Simulation summary

- amorphous InGaZnO4, O atom (bonded to 2 In, 1 Ga and 1 Zn; 3.22 Å from the defect) at interstitial H (charge -1; as H on metal; nearest metals Zn at 1.7 Å, In at 2.1 Å, Zn at 2.9 Å, Ga at 3.0 Å and In at 3.2 Å): r2SCAN meta-GGA (remark: such values missed their lab check; a learned potential made the glass; usually not the lowest form at this charge; includes a lasting rearrangement of the glass) ¹⁷O QCC (C_Q) -2.18 MHz, quadrupolar asymmetry 0.13